Simulation summary

We ran ωB97X-D3(BJ) on ZrCl₄ + SiHCl → Zr(SiHCl₂)Cl₃ (insertion, gas phase) (remark: the bond is only partly broken in the product) and found that its Hirshfeld charge on the Zr in the product is 0.49 e and its Hirshfeld charge on the Si in the product is 0.21 e.